Computed values

We ran r²SCAN on HSE06 geometries on the fluorine–vacancy complex (FO–VO) in monoclinic HfO2 (charge 0, spin 1/2, on the O site with 4 Hf at a mean 2.20 Å and the O site with 3 Hf at a mean 2.08 Å, about C1 symmetry) and found that its total fluorine spin population is 0.05 electrons, its total hafnium spin population is 0.69 electrons and its total oxygen spin population is 0.26 electrons. When the fluorine–vacancy complex (FO–VGe) in rutile GeO2 in P4_2/mnm (charge -2, spin 1/2, about Cs symmetry) is calculated with PBEsol on HSE06 geometries, the total fluorine spin population is 0.00 electrons, the total germanium spin population is -0.02 electrons and the total oxygen spin population is 1.02 electrons. When Sn on Si's site next to interstitial F in α-quartz SiO2 in P3221 (charge 0, spin 1/2, about C1 symmetry) is calculated with DD-PBE0 on HSE06 geometries (remark: HSE06, which gave the structure, may spread the hole too far), the total fluorine spin population is 0.22 electrons, the total oxygen spin population is 0.80 electrons, the total silicon spin population is 0.00 electrons and the total tin spin population is -0.01 electrons. When the tin–fluorine complex (Sn_{Si}–F_{i}) in Si (charge 0, spin 1/2, about Cs symmetry) is calculated with r²SCAN on HSE06 geometries (remark: this charge is never the stable one; probably depends on the cell's size), the total fluorine spin population is 0.02 electrons, the total silicon spin population is 0.83 electrons and the total tin spin population is 0.15 electrons. When the fluorine–vacancy complex (FO–VN) in Si2N2O in Cmc2_1 (charge +1, spin 1/2, about C1 symmetry) is calculated with DD-PBE0 on HSE06 geometries (remark: this charge is never the stable one), the total fluorine spin population is 0.02 electrons, the total nitrogen spin population is 0.19 electrons, the total oxygen spin population is 0.08 electrons and the total silicon spin population is 0.72 electrons. When a fluorine atom occupying an oxygen lattice site (FO) in rutile TiO2 (charge 0, spin 1/2, about Cs symmetry) is calculated with HSE06 hybrid DFT, the total fluorine spin population is 0.02 electrons, the total oxygen spin population is 0.04 electrons and the total titanium spin population is 0.94 electrons. We ran HSE06 hybrid DFT on the oxygen–fluorine complex (O_{N}–F_{i}) in GaN (charge +1, spin 1/2, about C1 symmetry) (remark: this charge is never the stable one) and found that its total fluorine spin population is 0.06 electrons, its total gallium spin population is -0.01 electrons, its total nitrogen spin population is 0.95 electrons and its total oxygen spin population is 0.00 electrons. We ran r²SCAN on HSE06 geometries on an interstitial fluorine atom (F_{i}) in zinc-blende Si0.5Ge0.5 in F-43m (an ordered alloy, charge 0, spin 1/2, about Cs symmetry) (remark: this charge is never the stable one) and found that its total fluorine spin population is 0.04 electrons, its total germanium spin population is 0.55 electrons and its total silicon spin population is 0.42 electrons. When the tin–fluorine complex (Sn_{Ga}–F_{i}) in InGaZnO4 in P2/m (Ga and Zn ordered in rows, charge +1, spin 1/2, about Cs symmetry) is calculated with DD-PBE0 on HSE06 geometries, the total fluorine spin population is 0.02 electrons, the total gallium spin population is -0.02 electrons, the total indium spin population is 0.00 electrons, the total oxygen spin population is 0.99 electrons, the total tin spin population is 0.00 electrons and the total zinc spin population is 0.01 electrons. We ran HSE06 hybrid DFT on F on O's site in hexagonal La2O3 in P-3m1 (charge 0, spin 1/2, on the O site with 6 La at a mean 2.73 Å, about C3v symmetry) (remark: this charge is never the stable one; the defect's images may have set the spin's place) and found that its total fluorine spin population is 0.02 electrons, its total lanthanum spin population is 0.50 electrons and its total oxygen spin population is 0.48 electrons. When F on O's site next to N on O's site in wurtzite ZnO in P63mc (charge +1, spin 1/2, about Cs symmetry) is calculated with PBEsol on HSE06 geometries, the total fluorine spin population is 0.00 electrons, the total nitrogen spin population is 0.45 electrons, the total oxygen spin population is 0.35 electrons and the total zinc spin population is 0.21 electrons. We ran r²SCAN on HSE06 geometries on the fluorine–vacancy complex (FO–VSn) in rutile SnO2 in P4_2/mnm (charge -2, spin 1/2, about C1 symmetry) and found that its total fluorine spin population is 0.00 electrons, its total oxygen spin population is 1.02 electrons and its total tin spin population is -0.02 electrons.